Computed values

[r²SCAN] Ba3Tm2O5F2 (I4/mmm) (remark: 4f levels left out): energy above hull = 2 meV/atom, density = 6.87 g/cm³